Computed values

Crystal  Space group  Case  Functional  Remark  Result
wurtzite ZnO  P63mc  Li on Zn's site next to interstitial H, charge 0, C3v symmetry, local vibrational mode: the highest of 5, mainly a stretch of O-H  RPBE at r2SCAN's lattice  -  harmonic vibrational frequency 3667 cm^-1
wurtzite gallium nitride  -  Hᵢ-Fᵢ associate, charge 0, Cs symmetry, local vibrational mode: the 3rd highest of 8, a bend or wag of H across its bond to N  RPBE at r2SCAN's lattice  may lie within the host's longitudinal optical band  harmonic vibrational frequency 771 cm^-1
clean (2 × 1) Si(001) surface  -  band of the scissor of NH2 bonded to Si (one mode per cell) at the reacting site after the step NH3(g) → NH2* + H* (at the two atoms of one dimer (bare Si and bare Si)), slab model with a cell area of 2.4 nm²  r2SCAN+rVV10  the product may have lower forms  harmonic frequency 1554 cm^-1; harmonic frequency ω of the deuterated analog (D for H) 1162 cm^-1
gaseous HfF2Cl  -  name: chlorodifluorohafnium  ωB97X-D3(BJ)  -  harmonic wavenumber of normal mode 1 of 6 in order of increasing frequency 55 cm^-1; harmonic wavenumber of normal mode 2 of 6 in order of increasing frequency 106 cm^-1; harmonic wavenumber of normal mode 3 of 6 in order of increasing frequency 147 cm^-1; harmonic wavenumber of normal mode 4 of 6 in order of increasing frequency 386 cm^-1; harmonic wavenumber of normal mode 5 of 6 in order of increasing frequency 642 cm^-1; harmonic wavenumber of normal mode 6 of 6 in order of increasing frequency 648 cm^-1
zinc-blende cadmium telluride  F4̄3m  Hᵢ-As_Te associate, charge 0, C3v symmetry, local vibrational mode: the 2nd highest of 3, a bend or wag of H across its bond to As, 2-fold degenerate  HSE06 at r2SCAN's lattice  -  harmonic frequency calculated in the 64-atom host supercell with one k-point 447 cm^-1
α-cristobalite SiO2(101) with 4.9 single silanols per nm²  -  band of the bend of OH bonded to Si (the 3rd highest in wavenumber of 3 such; one mode per cell) at the reacting site after the step O-H* + Mo(NtBu)2(NMe2)2 → O-Mo(NtBu)2(NMe2)* + HNMe2, 1.6 nm² cell  r2SCAN+rVV10  such values missed their lab check in r2SCAN+rVV10; the product may have lower forms; less sure, as it couples to atoms that were held  harmonic frequency 878 cm^-1; harmonic frequency ω of the deuterated analog (D for H) 645 cm^-1
monoclinic IGZO (InGaZnO₄)  P2/m  Nᵢ, Ga and Zn ordered in rows, charge 0, C1 but nearly Cs symmetry, local vibrational mode: the 2nd highest of 2, an asymmetric Ga-N-In stretch  HSE06 at r2SCAN's lattice  its lab check passed, but had no case like this  harmonic vibrational frequency 748 cm^-1
4H-SiC  P63mc  interstitial C next to interstitial H, 4H polytype, charge +1, Cs symmetry, local vibrational mode: the 3rd highest of 6, a bend or wag of H across its bond to C  PBEsol at r2SCAN's lattice  -  harmonic vibrational frequency 1371 cm^-1
AlN(10-10), with one F on each top Al and one H on each top N  -  band of the bend of NH bonded to three Al (12 modes per cell), slab model with a cell area of 0.9 nm²  GGA-PBEsol  -  harmonic band position averaged over modes with intensities as weights 906 cm^-1
β-Si3N4  P63/m  B on Si's site next to C on Si's site, charge +1, Cs symmetry, local vibrational mode: the 2nd highest of 4 found about its light atoms  r2SCAN meta-GGA  further local modes may be missing  harmonic vibrational frequency 1216 cm^-1; vibrational frequency in the harmonic approximation with the defect's C labelled as ¹³C rather than ¹²C 1187 cm^-1
cubic magnesium oxide (MgO)  Fm3̄m  Na_Mg-N_O associate, charge +3, C1 symmetry, local vibrational mode: the 2nd highest of 3, an asymmetric O-N-O stretch  PBEsol at r2SCAN's lattice  its lab check passed, but had no case like this  harmonic vibrational frequency 847 cm^-1
gaseous Cu(CO)⁺  -  singlet, cation of: carbonylcopper  ωB97X-D3(BJ)  -  harmonic wavenumber of normal mode 1 of 4 in order of increasing frequency 285 cm^-1; harmonic wavenumber of normal mode 2 of 4 in order of increasing frequency 286 cm^-1; harmonic wavenumber of normal mode 3 of 4 in order of increasing frequency 341 cm^-1; harmonic wavenumber of normal mode 4 of 4 in order of increasing frequency 2354 cm^-1
OH-covered monoclinic HfO₂(1̄11) (2.3 terminal OH nm⁻², 2.3 bridging OH nm⁻²)  -  band of the umbrella of CH3 bonded to C (one mode per cell) at the reacting site after the step OH* + EtSH → SEt* + H2O, slab model with a cell area of 1.3 nm²  GGA-PBEsol  such values missed their lab check in r2SCAN+rVV10; the product may have lower forms  harmonic frequency 1316 cm^-1
gaseous ZrClI⁺  -  doublet, cation of: chloroiodozirconium  ωB97X-D3(BJ)  -  harmonic wavenumber of normal mode 1 of 3 in order of increasing frequency 77 cm^-1; harmonic wavenumber of normal mode 2 of 3 in order of increasing frequency 293 cm^-1; harmonic wavenumber of normal mode 3 of 3 in order of increasing frequency 470 cm^-1
gaseous SiHCl2  -  name: dichlorosilyl radical  ωB97X-D3(BJ)  -  harmonic wavenumber of normal mode 1 of 6 in order of increasing frequency 182 cm^-1; harmonic wavenumber of normal mode 2 of 6 in order of increasing frequency 530 cm^-1; harmonic wavenumber of normal mode 3 of 6 in order of increasing frequency 591 cm^-1; harmonic wavenumber of normal mode 4 of 6 in order of increasing frequency 670 cm^-1; harmonic wavenumber of normal mode 5 of 6 in order of increasing frequency 760 cm^-1; harmonic wavenumber of normal mode 6 of 6 in order of increasing frequency 2216 cm^-1
zircon-type hafnium silicate  -  Hᵢ-Hᵢ associate, charge -2, C2 symmetry, local vibrational mode: the 2nd highest of 4, shared by the defect's H and H  RPBE at r2SCAN's lattice  -  harmonic vibrational frequency 1993 cm^-1
TiN(111), with a full layer of NH in the places of the next N  -  band of the N-H stretch of NH bonded to three Ti (12 modes per cell), slab model with a cell area of 0.9 nm²  r2SCAN+rVV10  such values missed their lab check in r2SCAN+rVV10; an idealized termination  harmonic band position averaged over modes with intensities as weights 3488 cm^-1; anharmonic vibrational frequency in the Morse approximation 3321 cm^-1; harmonic frequency ω of the deuterated analog (D for H) 2551 cm^-1
gaseous COBr2⁻  -  doublet, anion of: carbonyl bromide  ωB97X-D3(BJ)  -  harmonic wavenumber of normal mode 1 of 6 in order of increasing frequency 70 cm^-1; harmonic wavenumber of normal mode 2 of 6 in order of increasing frequency 108 cm^-1; harmonic wavenumber of normal mode 3 of 6 in order of increasing frequency 167 cm^-1; harmonic wavenumber of normal mode 4 of 6 in order of increasing frequency 193 cm^-1; harmonic wavenumber of normal mode 5 of 6 in order of increasing frequency 479 cm^-1; harmonic wavenumber of normal mode 6 of 6 in order of increasing frequency 2039 cm^-1
H-covered Ge(001)-2×1, with its top layer of Si  -  band of the Si-H stretch of SiH bonded to two Ge (one mode per cell) at the reacting site after the step H* + H* → H2(g) (with both atoms from the first of two neighbouring top atoms that aren't dimerised (SiH-H and SiH-H); each site atom also has an outer H), slab model with a cell area of 2.6 nm²  rev-vdW-DF2  the product may have lower forms  harmonic frequency 2078 cm^-1
anatase (titanium dioxide)  -  Hᵢ-Hᵢ associate, charge +2, C2h symmetry, local vibrational mode: the 2nd highest of 4, shared by the defect's H and H  HSE06 at r2SCAN's lattice  -  harmonic vibrational frequency 3637 cm^-1
monoclinic ZrO2  P21/c  interstitial F next to interstitial H, charge 0, C1 symmetry, local vibrational mode: the highest of 2, mainly a stretch of O-H  RPBE at r2SCAN's lattice  the structure may be metastable in r2SCAN  harmonic vibrational frequency 3529 cm^-1
2H-WSe2  P63/mmc  O on Se's site, 2H polytype, at the measured lattice, charge 0, C3v symmetry, local vibrational mode: the highest of 3  GGA-PBEsol  -  harmonic vibrational frequency 512 cm^-1
hydroxylated α-Al2O3(0001), with 15.3 bridging OH per nm²  -  band of the O-H stretch of weakly hydrogen-bonded OH bonded to two Al (one mode per cell) at the reacting site before the step O-HfCl3* + H2O → O-HfCl2(OH)* + HCl (earlier: HfCl4 binds at O-H and loses Cl as HCl), 1.4 nm² cell  r2SCAN+rVV10  such values missed their lab check in r2SCAN+rVV10  harmonic frequency 3738 cm^-1; harmonic frequency ω of the deuterated analog (D for H) 2721 cm^-1